DFT results

At the PBEsol on HSE06 geometries level, Al on Ga's site next to B on Ga's site in wurtzite GaN (space group P63mc) (charge +1, spin 1/2, about Cs symmetry, nucleus: Ga with 4 N at 1.93 to 1.95 Å, 1.94 Å from the atom with the most spin, mean of 2 alike) (remark: the isotropic part lacks core polarization) shows a ⁶⁹Ga isotropic hyperfine coupling of -77.5 MHz and an axial hyperfine coupling constant b of ⁶⁹Ga (with A∥ = a + 2b) of 2.21 MHz.

At the HSE06 level, Ga-site Mo in β-gallium oxide (charge +1, spin 1, on the Ga site with 6 O at a mean 2.00 Å, about C1 symmetry, nucleus: Ga with 6 O at 1.92 to 2.12 Å, 3.12 Å from the atom with the most spin) (remark: the isotropic part lacks core polarization) shows a ⁶⁹Ga isotropic hyperfine coupling of 65.2 MHz and an axial hyperfine coupling constant b of ⁶⁹Ga (with A∥ = a + 2b) of 1.39 MHz.